| compound | symmetry | system | experiment | theory | remark | result |
|---|---|---|---|---|---|---|
| rhombohedral PbSiGe$_{2}$ | R3m | - | - | WC | - | density of states within about 0.2 eV of the Fermi level 0.147 states/eV per atom |
| tetragonal TiTaNbIr$_{9}$ | P4mm | - | - | r2SCAN | - | volume 14.7 Å³ per atom |
| cubic Zn$_{3}$Sb$_{2}$ (trizinc diantimonide) | Pn$\bar{3}$m | - | - | PBE+D3(BJ) | - | volume 25.0 Å³ per atom |
| tetragonal Sr$_{2}$HfZrO$_{6}$ | I4/m | - | - | PBE | - | computed smallest direct gap 4.028 eV |
| rhombohedral Pb$_{7}$S$_{4}$Se$_{3}$ | R$\bar{3}$m | +0.75% uniaxial strain along [0001] | - | PBE | - | mean transverse strain -0.247 % |
| Bi$_{2}$OTe$_{2}$ | - | atomically thin sheet | - | PBE | - | computed smallest direct gap 0.798 eV |
| orthorhombic Pt$_{2}$Ge | Pnma | - | - | PBEsol | - | density of states within about 0.4 eV of the Fermi level 0.242 states/eV per atom |
| tetragonal MgSn$_{5}$O$_{6}$ | P4mm | +0.75% biaxial strain in the (001) plane | - | r²SCAN+rVV10 | - | hole mass (harmonic mean over directions) 1.266 m_e |
| C14 Laves phase TiFe$_{2}$ | - | +2.4% uniaxial strain along [0001] | - | PBEsol | doubtful | net magnetic moment 0.81 μB per atom |
| rhombohedral YLuO$_{3}$ | R3c | +1.5% uniaxial strain along [11-20] | - | PBEsol | doubtful | hole mass (harmonic mean over directions) 1.727 m_e |
| 1T-tin diselenide | P$\bar{3}$m1 | - | band gap = 1.0 eV (CdI2 type (C6), indirect) | HSE06 | - | computed band gap 0.98 eV |
| CdSe | Fm-3m | - | - | WC+SOC | doubtful | density of states within about 0.2 eV of the Fermi level 0.206 states/eV per atom |
| monoclinic Hf$_{2}$Zr$_{2}$Si$_{3}$Ge | Pm | - | - | SevenNet-l3i5 (machine-learned potential) | - | shear modulus (Hill average) 58.85 GPa; Young's modulus (Hill average) 152.9 GPa |
| tetragonal Ge$_{5}$SiN$_{8}$ | I$\bar{4}$ | - | - | vdW-DF-cx | doubtful: it includes the strain energy of another functional's geometry | formation energy -0.37 eV per atom |
| orthorhombic CsAsI$_{4}$ | Cmmm | - | - | SCAN | doubtful: it includes the strain energy of another functional's geometry | formation energy -0.78 eV per atom |
| tetragonal Ba$_{2}$InTaO$_{6}$ (barium indium tantalate) | P4/mmm | - | - | PET-OMat-S (machine-learned potential) | - | lowest optical phonon at the zone centre (negative if imaginary) -159.9 cm⁻¹ |